Simulation summary

Compound  Space group  System  Method  Remark  Result  measured
wadeite (K₂ZrSi₃O₉)  -  electron transport  r2SCAN + spin-orbit coupling  -  Seebeck coefficient at 300 K and a carrier concentration of 1e+18 cm⁻³ -412 uV/K; Seebeck coefficient at 300 K and a carrier concentration of 1e+19 cm⁻³ -220 uV/K; Seebeck coefficient at 300 K and a carrier concentration of 1e+20 cm⁻³ -98 uV/K; Seebeck coefficient at 300 K and a carrier concentration of 1e+21 cm⁻³ -99 uV/K  -
orthorhombic CrSnO(BO₃)  Pnma  at 600 kelvin  r2SCAN+U  -  cubic anharmonic force as a percentage of the harmonic force at classical thermal displacements 19; percent 4-phonon contribution to τ⁻¹ of heat-carrying phonons 8; percentage of κ_lat carried by phonon coherences 10  -
monoclinic GeAsTe₃  P2₁/m  -  r2SCAN+rVV10  -  average vibrational frequency of the germanium atoms 117 cm-1; average vibrational frequency of the arsenic atoms 116 cm-1; average vibrational frequency of the tellurium atoms 91 cm-1  -
Cu2ZnSiSe4  I-42m  -  r2SCAN + spin-orbit coupling  The undoped crystal's own electrons and holes change the coefficient by 10 μV/K or more up to 10¹⁸ per cm³ at 900 K, and the second set's often at heavier doping and lower temperature too. Those values hang on the gap, and on giving electrons and holes the same relaxation time. r2SCAN usually makes a gap too narrow. HSE06 gives these bands a gap of 1.50 eV  number density of carriers of each sign without doping at 600 K 1.2e+16 cm^-3; number density of carriers of each sign without doping at 900 K 3.3e+17 cm^-3  -
orthorhombic CsNiPdF₅  Imma  -  r2SCAN+U  -  average second-order on-site IFC of Cs atoms 37 N/m; average second-order on-site IFC of Ni atoms 223 N/m; average second-order on-site IFC of Pd atoms 385 N/m; average second-order on-site IFC of F atoms 124 N/m  -
orthorhombic-I hafnium(IV) oxide  Pbca  -  r2SCAN  -  thermal expansion contribution to the band gap temperature coefficient at 300 K -0.09 meV/K; lattice expansion contribution to the zero-point renormalization of the band gap -29 meV; band gap shift at 300 K due to zero-point and thermal lattice expansion -43 meV  -
orthorhombic Sr₂Bi₂O₅  Pnma  holes  HSE06 + spin-orbit coupling  -  (PF/τ)_max (300 K) 11 ×10¹⁰ W/(m K² s); (PF/τ)_max (600 K) 31 ×10¹⁰ W/(m K² s); (PF/τ)_max (900 K) 45 ×10¹⁰ W/(m K² s)  -
betaII-lithium iron orthosilicate  -  -  r2SCAN+U and HSE06  -  largest thickness-shear coupling k² 12.7 %; max. e31,f (clamped film) 1.07 C/m2; maximum piezoelectric energy-harvesting figure of merit (FOM) 15.4 GPa  -
monoclinic Ba₂YS₃  C2/m  -  r2SCAN+rVV10  -  maximum phonon frequency 264 cm-1; mean phonon frequency 159 cm-1; equivalent Debye temperature for the first phonon frequency moment 306 K; largest gap in the phonon spectrum 40 cm-1; zero-point vibrational energy 29.6 meV/atom; cv at 298 K 0.308 J/g·K  -
rhombohedral Mn₃Fe₃Si₂  R3m  -  r2SCAN  -  average vibrational frequency of the manganese atoms 222 cm-1; average vibrational frequency of the iron atoms 215 cm-1; average vibrational frequency of the silicon atoms 280 cm-1  -
triclinic AgBi₂F₁₂  P1̄  -  r2SCAN+rVV10  -  maximum phonon frequency 611 cm-1; highest long-wavelength LO phonon frequency ωLO 611 cm-1; mean phonon frequency 257 cm-1; equivalent Debye temperature for the first phonon frequency moment 493 K; largest gap in the phonon spectrum 27 cm-1; zero-point vibrational energy 47.8 meV/atom  -
trigonal WCl₆ (tungsten(VI) chloride)  P3̄m1  -  r2SCAN+rVV10  -  phonon contribution to the Helmholtz free energy (T = 50 K) 34 meV/atom; phonon contribution to the Helmholtz free energy (T = 100 K) 29 meV/atom; phonon contribution to the Helmholtz free energy (T = 200 K) 8 meV/atom; phonon contribution to the Helmholtz free energy (T = 298 K) -24 meV/atom; phonon contribution to the Helmholtz free energy (T = 600 K) -162 meV/atom; phonon contribution to the Helmholtz free energy (T = 1000 K) -404 meV/atom  -
rock salt strontium monosulfide  -  at 300 kelvin  r2SCAN+rVV10  -  frequency ω at which the normalized cumulative κL of 100 nm grains reaches 50% 95 cm-1; frequency ω at which the normalized cumulative κL of 100 nm grains reaches 90% 152 cm-1  -
orthorhombic MoO₂F₂ (molybdenum dioxydifluoride)  Cmcm  electron transport  r2SCAN + spin-orbit coupling  -  Seebeck coefficient at 900 K and a carrier concentration of 1e+18 cm⁻³ -775 uV/K; Seebeck coefficient at 900 K and a carrier concentration of 1e+19 cm⁻³ -577 uV/K; Seebeck coefficient at 900 K and a carrier concentration of 1e+20 cm⁻³ -380 uV/K; Seebeck coefficient at 900 K and a carrier concentration of 1e+21 cm⁻³ -202 uV/K  -
tetragonal Hg₂Cd₂ZnTe₅  I4̄m2  holes  HSE06 + spin-orbit coupling  -  Seebeck coefficient at 900 K and a carrier concentration of 1e+18 cm⁻³ 234 uV/K; Seebeck coefficient at 900 K and a carrier concentration of 1e+19 cm⁻³ 388 uV/K; Seebeck coefficient at 900 K and a carrier concentration of 1e+20 cm⁻³ 208 uV/K; Seebeck coefficient at 900 K and a carrier concentration of 1e+21 cm⁻³ 76 uV/K  -
orthorhombic CsEr₂Cu₃S₅  Cmcm  -  r2SCAN  has imaginary modes; without LO-TO splitting  highest-frequency Γ mode without LO–TO splitting 342 cm-1  -
Bi2NiO6  P42/mnm  -  r2SCAN+U  -  average second-order on-site IFC of Bi atoms 411 N/m; average second-order on-site IFC of Ni atoms 178 N/m; average second-order on-site IFC of O atoms 183 N/m  -
monoclinic In₃GaN₄  Cm  -  r2SCAN + spin-orbit coupling  The undoped crystal's own electrons and holes change the coefficient by 10 μV/K or more up to 10¹⁹ per cm³ at 600 K and up to 10²⁰ at 900 K, and the second set's often at heavier doping and lower temperature too. Those values, of which some even have their sign reversed, hang on the gap, and on giving electrons and holes the same relaxation time. r2SCAN usually makes a gap too narrow. HSE06 gives these bands a gap of 1.02 eV  intrinsic Seebeck coefficient along the direction of highest electrical conductivity at 300 K -416 uV/K; intrinsic Seebeck coefficient along the direction of highest electrical conductivity at 600 K -218 uV/K; intrinsic Seebeck coefficient along the direction of highest electrical conductivity at 900 K -150 uV/K; thermopower S at 300 K (undoped, direction of second-highest electrical conductivity) -511 uV/K; thermopower S at 600 K (undoped, direction of second-highest electrical conductivity) -247 uV/K; thermopower S at 900 K (undoped, direction of second-highest electrical conductivity) -172 uV/K  -
CaCO3  P-1  -  r2SCAN  -  ΔHf -2.4 eV per atom  CaCO3 (limestone (calcite), R-3c): formation enthalpy = -1206.9 kJ/mol (298.15 K)
rhombohedral AgGaO₂ (silver gallate)  R3m  -  r2SCAN  has imaginary modes  optical permittivity ε_opt 5.58; real part of the refractive index 2.36; Δn 0.076; below-bandgap Fresnel reflectance 0.164; electronic dipole polarizability 6.69 Å³ per formula unit; largest ωLO among the polar modes 654 cm-1  -
rhombohedral MnSiF₆ (manganese fluosilicate)  R3̄  -  r2SCAN+U  -  rms thermal displacement of Mn atoms parallel to c at 298 K 0.092 Å; rms vibrational amplitude of manganese in a direction perpendicular to c at 298 K 0.098 Å; rms thermal displacement of Si atoms parallel to c at 298 K 0.080 Å; rms vibrational amplitude of silicon in a direction perpendicular to c at 298 K 0.088 Å; rms thermal displacement of F atoms parallel to c at 298 K 0.120 Å; rms vibrational amplitude of fluorine in a direction perpendicular to c at 298 K 0.120 Å  -
tetragonal Ag₂InAlSe₄  I4̄  -  r2SCAN+rVV10  -  cv at 298 K 0.280 J/g·K  -
orthorhombic CaIn₂O₄ (calcium indium oxide)  Pnma  at 300 kelvin  r2SCAN  -  frequency ω at which the normalized cumulative κL of 100 nm grains reaches 50% 90 cm-1; frequency ω at which the normalized cumulative κL of 100 nm grains reaches 90% 244 cm-1  -
monoclinic LaSbO₄ (lanthanum orthoantimonate)  P2₁/c  electron transport  HSE06 + spin-orbit coupling  -  Seebeck coefficient at 300 K and a carrier concentration of 1e+18 cm⁻³ -406 uV/K; Seebeck coefficient at 300 K and a carrier concentration of 1e+19 cm⁻³ -215 uV/K; Seebeck coefficient at 300 K and a carrier concentration of 1e+20 cm⁻³ -71 uV/K  -